Calculated properties

formation of C5H5* and SiI2* from cyclo[CH(SiI2)CHCHCHCH]* on silicon-terminated TiSi(210) (axis convention b < c < a) by RPBE//rev-vdW-DF2 (remark: not checked against measurements; a bond is so stretched that an adsorbate may be little more than its pieces) -> ΔEr (each adsorbed species calculated separately) -0.63 eV
bond scission of adsorbed CH3CH2I that gives CH2CH2I* and H* on copper (111) by harmonic transition-state theory on RPBE//rev-vdW-DF2 (remark: a reactant or product has no intact minimum) -> log10 of the reactive sticking coefficient at 300 °C -18.6
polar orthorhombic Hf0.5Zr0.5O2 (space group 29) with a cation-site Te fraction of 12.5%, fully relaxed, one Hf14Zr14Te4O64 SQS, lowest unconstrained polarization switching pathway found for 32 f.u. by DFT (LDA) (remark: not checked against measurements) -> energy barrier for polarization reversal 58.2 meV per formula unit
CaSi (calcium monosilicide) (Cmcm), point defect V_Ca by PBEsol + dilute-defect thermodynamics (remark: the same calculation in r2SCAN missed its lab check on diffusion in compounds) -> effective defect formation energy E_f,eff from the local Arrhenius slope of concentration at 300 °C, stoichiometric compound 1.57 eV, E_f^eff (300 °C, 0.2 at.% excess Ca) 3.15 eV, E_f^eff (300 °C, 0.2 at.% excess Si) 0.60 eV